First-principles data

1. Ge2O6Ti (C2), (001) slab, 5.8-Å-thick slab: revPBE CBM depth below vacuum 4.62 eV
2. platinum molybdenum selenide (PtMo3Se8) (Pmm2), neutral Mo vacancy (site 2 of 3), 24-atom host supercell: rVV10 average DOS within approximately ±0.4 eV of the Fermi level 0.320 states/eV per atom
3. tantalum niobium oxide (TaNbO5) (Pm), F-for-O substitution (next to 2 Ta), 1-in-20 replacement: LDA computed largest energy gap near the Fermi level 1.749 eV, computed E_gap (HOMO-LUMO) 0.000 eV
4. wolframite nickel(II) tungstate, (001) slab, 9.8-Å-thick slab: PBEsol γ_surf 1.33 J m-2
5. magnesium zinc oxide (Mg2ZnO3) (P-3m1), Sb-for-Mg substitution, biaxial ε_∥ = +1.2% in (0001) ({111} in cubic indices), 1/8 substitution: LDA a 2.998 Å, c-axis length 7.484 Å, avg. dopant–NN distance (6 neighbors) 2.258 Å, atomic volume change ΔΩ/Ω_0 4.315 %
6. stishovite (SiO2) (P42/mnm), (110) surface, 8.9 Å film: HSE06@PBE CBM depth below vacuum 3.56 eV; vs expt.: SiO2 (phase not stated): electron affinity 0.9 eV
7. CGe7 (P3m1), neutral Ge vacancy (site 2 of 7), 32-atom host supercell: PBEsol (remark: doubtful) average DOS within approximately ±0.4 eV of the Fermi level 0.224 states/eV per atom
8. BiKLiNbO6 (R3): MACE-MPA-0 (machine-learned potential) C11 115.6 GPa, C12 12.62 GPa, C13 12.94 GPa, C33 140.4 GPa, C44 1.39 GPa, ω_max(Γ) of the simulation cell 753.4 cm⁻¹